PW91 predicts that the (110) surface of HfSiO4 (space group I41/amd) (4.6 Å film) has an E_vac − E_VBM of 7.9 eV.

r²SCAN gives the (010) facet of Sc₃Al₂N₅ (space group Immm, #71) (6.6-Å-thick slab) an E_vac − E_VBM of 4.0 eV.

r²SCAN+rVV10 gives the (112̄0) facet of GaAlN₂ (space group P3m1, #156) (9.5-Å-thick slab) an E_vac − E_VBM of 6.1 eV.

HSE06@PBE gives a free-standing 2D crystal of InGaSSe (space group P6₃mc, #186) (thickness 1 layer) (remark: doubtful) an E_vac − E_VBM of 6.4 eV.

Experiment gives SnO (P4/nmm) an ionisation energy of 4.65 eV (film, p-type, measured in air, photoelectron spectroscopy in air). DFT-LDA gives a free-standing 2D crystal of α-SnO (N = 2 layers) an E_vac − E_VBM of 4.6 eV.

GGA-PBE gives the (112̄0) facet of YNbN₂S (space group P6̄m2, #187) (3.6-Å-thick slab) an E_vac − E_VBM of 6.2 eV.

r²SCAN+D4 gives a free-standing 2D crystal of InGaSe₂ (space group Pm, #6) (thickness 1 layer) an E_vac − E_VBM of 6.2 eV.

vdW-DF-cx predicts that the (112̄0) facet of Li₂BiNbO₆ (space group R3̄, #148) (7.7-Å-thick slab) has an E_vac − E_VBM of 7.0 eV.

GGA-PBE gives the (112̄0) facet of Cs₂O (space group R3̄m, #166) (8.5-Å-thick slab) an E_vac − E_VBM of 2.0 eV.

Experiment gives SiO2 (amorphous) an ionisation energy of 9.4 eV. r²SCAN predicts that the (110) facet of beta-cristobalite SiO₂ (space group I4̄2d, #122) (5.3-Å-thick slab) has an E_vac − E_VBM of 7.8 eV.

revPBE+D3 gives a free-standing 2D crystal of Bi₃SbTe₆ (space group Pm, #6) (N = 2 layers) an E_vac − E_VBM of 4.6 eV.

HSE gives a sheet of InOCl (space group Pmmn) (1 layer) an E_vac − E_VBM of 8.7 eV.

GGA-PBE predicts that a free-standing 2D crystal of Hf₃S₃Te₂Se (space group P31m, #157) (thickness 1 layer) has an E_vac − E_VBM of 4.9 eV.

optB88-vdW predicts that a sheet of ZrSnN2Cl2 (space group C2/m) (2 layers) has an E_vac − E_VBM of 7.3 eV.

r²SCAN predicts that the (100) surface of SiGeN2O (space group P21) (19.1 Å film) has an E_vac − E_VBM of 7.0 eV.

r²SCAN predicts that the (112̄0) facet of Si₂CGe (space group P3m1, #156) (6.9-Å-thick slab) has an E_vac − E_VBM of 4.8 eV.

GGA-PBE predicts that the (100) facet of Al₂BN₃ (space group Cmc2₁, #36) (13.4-Å-thick slab) has an E_vac − E_VBM of 4.9 eV.

r²SCAN+D3(BJ) gives a free-standing 2D crystal of GaNbS₂Se₂ (space group Pm, #6) (thickness 1 layer) (remark: doubtful) an E_vac − E_VBM of 5.7 eV.

In the lab, CdSe (phase not stated) shows an ionisation energy of 6.62 eV (single crystal, (110) face, 1x1 surface). GGA-PBEsol predicts that the (110) facet of zinc-blende CdSe (space group F4̄3m, #216) (12.9-Å-thick slab) has an E_vac − E_VBM of 5.7 eV.

GGA-PBEsol gives a neutral Al-on-Cl antisite in a sheet of AlCl3 (32-atom cell) (remark: doubtful) an E_vac − E_VBM of 5.0 eV.

PBEsol+D3 gives the (010) facet of LiInF₄ (space group Pbcn, #60) (17.6-Å-thick slab) an E_vac − E_VBM of 9.3 eV.

HSE03 gives the (112̄0) facet of InGaAs₂ (space group P3m1, #156) (10.5-Å-thick slab) an E_vac − E_VBM of 5.3 eV.

rSCAN predicts that the (010) surface of TaVO5 (space group P21/m) (7.4 Å film) has an E_vac − E_VBM of 7.0 eV.

PBE+D3(BJ) predicts that a sheet of 3R-MoSSe (space group R3m) (2 layers) (remark: doubtful) has an E_vac − E_VBM of 5.7 eV.

GGA-PBEsol gives the (112̄0) facet of SiGe (space group R3̄m, #166) (film thickness: 5.9 Å, termination: H) an E_vac − E_VBM of 4.7 eV.

GGA-PBE predicts that the (112̄0) facet of In₃GaAlAs₅ (space group R3m, #160) (4.2-Å-thick slab) has an E_vac − E_VBM of 5.1 eV.

GGA-PBEsol gives the (010) surface of SnGe2SeTe2 (space group Cm) (6.3 Å film) an E_vac − E_VBM of 4.7 eV.

HSEsol predicts that a neutral Bi-on-Te antisite defect (Bi(Te)) in a sheet of Bi₂Te₂Se (calculated in a cell of 35 atoms) (remark: doubtful) has an E_vac − E_VBM of 5.9 eV.

GGA-PBE gives the (0001) facet of α-quartz GeO₂ (9.6-Å-thick slab) an E_vac − E_VBM of 8.2 eV.

GGA-PBE gives the (100) facet of Al₃Sb₂P (space group Cmc2₁, #36) (12.5-Å-thick slab) an E_vac − E_VBM of 5.1 eV.

GGA-PBEsol gives the (010) facet of Li₃Al₂GaO₆ (space group C2/m, #12) (8.5-Å-thick slab) an E_vac − E_VBM of 6.1 eV.

PW91 gives the (110) facet of chalcopyrite ZnSnAs₂ (6.2-Å-thick slab) an E_vac − E_VBM of 4.8 eV.